First-principles data

initially adsorbate-free p(2×2) asymmetric-dimer Si(100) slab with F added at an areal density of 13.5 nm⁻², one impact of a neutral 5 eV Cl atom, incident along the normal, aimed at a point 0.1 Å from the highest Si atom, on a line that passes 1.30 Å from F 0.8 Å above the top and 1.50 Å from F 0.6 Å above the top, slab at 0 K / r²SCAN+rVV10 on r²SCAN geometries (remark: not checked against measurements; one trajectory, not a mean) / energy of the relaxed slab containing the Cl, plus the ejecta at rest, minus that of the untouched slab and the free projectile -2.38 eV